Computed values

- KMnAs in P4/nmm: r2SCAN+rVV10 shifted to the HSE06 gap refractive index at 589 nm (across c) 3.41, refractive index at 589 nm (along c) 2.96
- ZrTaC in P3m1: r²SCAN interband ε2 (0.5 eV) 21, interband ε2 (0.75 eV) 34, interband ε2 (1 eV) 29, interband ε2 (1.25 eV) 27, interband ε2 (1.5 eV) 18, interband ε2 (2 eV) 18
- Li2TlInF6 in R-3: HSE06 calculated least direct gap 6.11 eV, calculated band gap with spin-orbit coupling 5.62 eV, calculated least direct gap with spin-orbit coupling 5.97 eV
- C3H18N3Na3O9S3 in R-3: r2SCAN+rVV10 elastic constant (C15) 0.2 GPa